Calculated properties

| Crystal | Case | Functional | Remark | Result |
|---|---|---|---|---|
| amorphous In-Ga-Zn oxide (In:Ga:Zn = 5:1:3) | O atom (bonded to 3 In and 1 Zn; 3.61 Å from the defect) at an O vacancy (charge +2; the missing O was bonded to 2 In and 2 Zn; nearest metals In at 2.3 Å, In at 2.5 Å, Zn at 2.5 Å, Zn at 2.7 Å and Zn at 2.8 Å) | HSE06 on r²SCAN geometries | such values missed their lab check; a learned potential made the glass; includes a lasting rearrangement of the glass | ¹⁷O C_Q 2.95 MHz |
| 4H-silicon carbide | chlorine substitutional on carbon (ClC), 4H phase, C h-site, charge state 0, spin moment 1 μ$_{B}$ per defect, defect density 1e20 cm^-3, averaged over crystal directions | HSE06 (partly with r²SCAN force constants) + T-matrix and Boltzmann transport | the same calculation in r2SCAN missed its lab check; leaves out scattering by the defect's spin or reorientation; from a small supercell, whose images affect the defect strongly | lattice contribution to the thermal conductivity at 200 K 414 W/(m K); lattice contribution to the thermal conductivity at 400 K 162 W/(m K); lattice contribution to the thermal conductivity at 600 K 108 W/(m K) |